* Zn2GeO4 (Imma): r²SCAN+U Γ_4ph/Γ_total of heat-carrying phonons at room temperature (r2SCAN+U, BTE) 5.0 %, fraction of bulk lattice thermal conductivity retained at a grain size of 50 nm (300 K, r2SCAN+U) 44.6 %
* Fe3Ga2(PO4)4 (P-1), temperature: 300: r²SCAN+U Γ_4ph/Γ_total of heat-carrying phonons at room temperature (r2SCAN+U, BTE) 17.0 %, mean free path at which the normalized cumulative κ_ph reaches 0.5 at room temperature in r²SCAN+U BTE calculations 28.5 nm
* Mg2MnF6 (P-31m): r²SCAN+U+rVV10 Γ_4ph/Γ_total of heat-carrying phonons at room temperature (r2SCAN+U, BTE) 6.8 %, mean free path at which the normalized cumulative κ_ph reaches 0.5 at room temperature in r²SCAN+U BTE calculations 23.2 nm
* Ca2VO3 (C2/m), temperature: 300: r²SCAN+U Γ_4ph/Γ_total of heat-carrying phonons at room temperature (r2SCAN+U, BTE) 4.7 %, mean free path at which the normalized cumulative κ_ph reaches 0.5 at room temperature in r²SCAN+U BTE calculations 85.5 nm
* Mg2GeO4 (Pnma): r²SCAN+U Γ_4ph/Γ_total of heat-carrying phonons at room temperature (r2SCAN+U, BTE) 6.3 %
* Zn2Mo3O8 (P63mc): r²SCAN+U Γ_4ph/Γ_total of heat-carrying phonons at room temperature (r2SCAN+U, BTE) 4.8 %, relative increase in r²SCAN+U κ_ph at room temperature with isotope scattering switched off 2.27 %
* Gd3CuO6 (P-1), temperature: 300: r²SCAN+U Γ_4ph/Γ_total of heat-carrying phonons at room temperature (r2SCAN+U, BTE) 13.2 %, mean free path at which the normalized cumulative κ_ph reaches 0.5 at room temperature in r²SCAN+U BTE calculations 19.4 nm
* V3Si2O8 (Cmce): r²SCAN+U+rVV10 Γ_4ph/Γ_total of heat-carrying phonons at room temperature (r2SCAN+U, BTE) 11.0 %, mean free path at which the normalized cumulative κ_ph reaches 0.5 at room temperature in r²SCAN+U BTE calculations 81.7 nm
* Dy2MnTcO6 (P2_1/c), temperature: 300: r²SCAN+U Γ_4ph/Γ_total of heat-carrying phonons at room temperature (r2SCAN+U, BTE) 18.0 %, mean free path at which the normalized cumulative κ_ph reaches 0.5 at room temperature in r²SCAN+U BTE calculations 30.7 nm
* rock-salt NiO, temperature: 300: r²SCAN+U Γ_4ph/Γ_total of heat-carrying phonons at room temperature (r2SCAN+U, BTE) 8.9 %, mean free path at which the normalized cumulative κ_ph reaches 0.5 at room temperature in r²SCAN+U BTE calculations 161.2 nm, relative increase in r²SCAN+U κ_ph at room temperature with isotope scattering switched off 4.1 %
* LiMnVO4 (Cmcm), temperature: 300: r²SCAN+U Γ_4ph/Γ_total of heat-carrying phonons at room temperature (r2SCAN+U, BTE) 6.2 %, mean free path at which the normalized cumulative κ_ph reaches 0.5 at room temperature in r²SCAN+U BTE calculations 22.0 nm
* Mg6NiO8 (Fm-3m): r²SCAN+U Γ_4ph/Γ_total of heat-carrying phonons at room temperature (r2SCAN+U, BTE) 3.5 %, relative increase in r²SCAN+U κ_ph at room temperature with isotope scattering switched off 4.3 %